Computed values

compound & theory & E − E_initial [eV] \\
\hline
Si: silicon with 2 O and 1 Si added, structure 8aa3a1 & r2SCAN & -0.64 \\